- SrIrGe2 (space group R-3m), (0001) biaxial strain, ε_∥ = +2.25%, ε_⊥ = 0: HSE06 (remark: without LO-TO splitting) highest optical phonon frequency at Γ 179 cm-1
- AgCd2GaTe4 (space group I-42m), (001) biaxial strain, ε_∥ = +1%, ε_⊥ = 0: PBEsol min. optical phonon freq. at Γ (imag. as negative) 34.49 cm-1
- BaSrAg2S2Se (space group Cm): BLYP (remark: doubtful: it includes the strain energy of another functional's geometry) ΔE_f -1.28 eV per atom
- Hg3SeTe2 (space group P-4m2): PBEsol (remark: without LO-TO splitting) highest optical phonon frequency at Γ 152 cm-1
- BaSr5Si2O10 (space group Fmm2): r2SCAN min. optical phonon freq. at Γ (imag. as negative) 38.85 cm-1, direction-averaged optical dielectric constant 3.303, orientationally averaged refractive index in the long-wavelength limit 1.817
- GaAlB2N4 (space group Amm2): TASK orientationally averaged effective hole mass (harmonic average) 0.596 m_e
- SrPb5Te6 (space group C2/m), at 1.5 GPa: AM05 computed direct band gap 1.118 eV
- Ba2Sc2P2O (space group I4/mmm): SevenNet-l3i5 (machine-learned potential) min. optical phonon freq. at Γ (imag. as negative) 51.59 cm-1
- Y2Co2Cu (space group Immm): PBEsol net magnetization 0.07 Bohr magnetons per atom
- Sc3AlN4 (space group C2/m): SOGGA V/N 10.5 Å³/atom
- MgCd4S5 (space group I-4m2): r2SCAN orientationally averaged effective hole mass (harmonic average) 0.464 m_e, polycrystalline shear modulus in the Voigt-Reuss-Hill approximation 17.81 GPa, Young's modulus (Voigt–Reuss–Hill average) 48.72 GPa, elastic stiffness c11 91.49 GPa, elastic stiffness c12 37.95 GPa
- CrSnO2 (space group P63/mmc), (11-20) plane strained biaxially by +0.75%: PET-OMat-S (machine-learned potential) min. optical phonon freq. at Γ (imag. as negative) 39.48 cm-1
- ZrRuTe (space group F-43m): revTPSS ΔE_f -0.69 eV per atom
- Ti2Mo2Cu (space group I4/mmm): PBEsol ΔE_f -0.13 eV per atom
- Cs4Si2As3P (space group Cm): r2SCAN V/N 35.5 Å³/atom
- La3Cd2 (space group I4/mmm): HSE06 DOS near E_F (about ±0.4 eV) 0.972 states/eV per atom, maximum phonon frequency at Γ (simulation cell) 124.5 cm-1